{"compound": "intermetallic Pt₄CoCuAl₆", "space_group": "#139", "method": "PBEsol", "optical reflectivity at a wavelength of 589 nm [%]": 52.80, "refractive index n (λ = 589 nm)": 2.701, "extinction coefficient k at 589 nm": 3.032, "refractive index n (λ = 193 nm)": 2.008, "extinction coefficient k at 193 nm": 1.947}
{"compound": "rock salt CdTe", "method": "SCAN", "optical reflectivity at a wavelength of 589 nm [%]": 40.42, "refractive index n (λ = 589 nm)": 4.315, "extinction coefficient k at 589 nm": 0.848, "refractive index n (λ = 193 nm)": 1.113, "extinction coefficient k at 193 nm": 1.345, "measured": "CdTe (F-43m): refractive index 2.74 (at 1550 nm)"}
{"compound": "InAgGa2S4", "space_group": "I4/m", "method": "r2SCAN", "optical reflectivity at a wavelength of 589 nm [%]": 23.77, "refractive index n (λ = 193 nm)": 2.018, "energy at which optical absorption first reaches 10 per micrometre [eV]": 1.482}
{"compound": "copper zinc gallium selenide (Cu₂ZnGa₂Se₅)", "space_group": "#8", "method": "PBEsol", "optical reflectivity at a wavelength of 589 nm [%]": 31.23, "refractive index n (λ = 589 nm)": 3.160, "extinction coefficient k at 589 nm": 1.037, "refractive index n (λ = 193 nm)": 1.894, "extinction coefficient k at 193 nm": 2.226}
{"compound": "CuAu-type CuInSe₂", "method": "r2SCAN", "optical reflectivity at a wavelength of 589 nm [%]": 27.39, "refractive index n (λ = 589 nm)": 2.857, "extinction coefficient k at 589 nm": 0.929, "refractive index n (λ = 193 nm)": 1.879, "extinction coefficient k at 193 nm": 1.674, "measured": "CuInSe2 (chalcopyrite, I-42d): refractive index 2.7"}
{"compound": "Cd₂Zn₃HgS₃Se₃", "space_group": "#8", "method": "HSE06", "remark": "doubtful: the k-mesh, or the interpolation on it, may be too coarse", "optical reflectivity at a wavelength of 589 nm [%]": 21.84, "refractive index n (λ = 589 nm)": 2.751, "extinction coefficient k at 589 nm": 0.104}
{"compound": "PdCuSn", "space_group": "P4/nmm", "method": "PBEsol", "optical reflectivity at a wavelength of 589 nm [%]": 74.72, "refractive index n (λ = 589 nm)": 1.018, "extinction coefficient k at 589 nm": 3.470, "extinction coefficient k at 193 nm": 1.940}
{"compound": "rubidium sodium arsenide (RbNa₅As₂)", "space_group": "#156", "method": "LDA", "optical reflectivity at a wavelength of 589 nm [%]": 38.45, "refractive index n (λ = 589 nm)": 3.163, "extinction coefficient k at 589 nm": 1.796, "refractive index n (λ = 193 nm)": 0.620, "extinction coefficient k at 193 nm": 1.248}
{"compound": "SnPtTe₂S₂", "space_group": "#2", "method": "LDA", "optical reflectivity at a wavelength of 589 nm [%]": 51.51, "refractive index n (λ = 589 nm)": 3.909, "extinction coefficient k at 589 nm": 2.854, "refractive index n (λ = 193 nm)": 1.317, "extinction coefficient k at 193 nm": 2.007}
{"compound": "FrCuF3", "space_group": "I4/mcm", "method": "r2SCAN", "optical reflectivity at a wavelength of 589 nm [%]": 2.821, "refractive index n (λ = 589 nm)": 1.048, "extinction coefficient k at 589 nm": 0.345, "refractive index n (λ = 193 nm)": 1.707, "extinction coefficient k at 193 nm": 0.070}
{"compound": "intermetallic Ti₄CuNi₇Al₄", "space_group": "#215", "method": "r2SCAN", "optical reflectivity at a wavelength of 589 nm [%]": 46.17, "refractive index n (λ = 589 nm)": 3.731, "extinction coefficient k at 589 nm": 2.311, "refractive index n (λ = 193 nm)": 1.540, "extinction coefficient k at 193 nm": 1.972}
{"compound": "lithium copper silver chloride (LiCuAg₂Cl₄)", "space_group": "#121", "method": "SOGGA", "optical reflectivity at a wavelength of 589 nm [%]": 12.52, "refractive index n (λ = 589 nm)": 2.084, "extinction coefficient k at 589 nm": 0.137, "refractive index n (λ = 193 nm)": 2.274, "extinction coefficient k at 193 nm": 0.715}
{"compound": "intermetallic Ag₄AuSn", "space_group": "#12", "method": "PBEsol", "optical reflectivity at a wavelength of 589 nm [%]": 74.06, "refractive index n (λ = 589 nm)": 1.470, "extinction coefficient k at 589 nm": 4.071, "refractive index n (λ = 193 nm)": 1.200, "extinction coefficient k at 193 nm": 1.517}
{"compound": "Mg₄NbSbAs₆", "space_group": "#8", "method": "LDA", "optical reflectivity at a wavelength of 589 nm [%]": 37.42, "refractive index n (λ = 589 nm)": 3.495, "extinction coefficient k at 589 nm": 1.461, "refractive index n (λ = 193 nm)": 1.299, "extinction coefficient k at 193 nm": 2.105}
{"compound": "beryllium sulfide (BeS)", "space_group": "#136", "method": "HSE06+BSE", "optical reflectivity at a wavelength of 589 nm [%]": 16.06, "refractive index n (λ = 589 nm)": 2.338}
{"compound": "Sr2PdAu5Ga2", "space_group": "P4mm", "method": "v2-sregTM", "optical reflectivity at a wavelength of 589 nm [%]": 68.80, "refractive index n (λ = 589 nm)": 1.767, "extinction coefficient k at 589 nm": 3.873, "refractive index n (λ = 193 nm)": 1.223, "extinction coefficient k at 193 nm": 1.514}